Computed values

crystal; symmetry; system; method; average volume per atom [A^3/atom]
AgLiTaNbO6; R3; -; MACE-MPA-0 (machine-learned potential); 12.0
monoclinic HfSi3O8; P2, No. 3; +1.5% isotropic strain within the (001) plane; PET-OMat-S (machine-learned potential); 9.1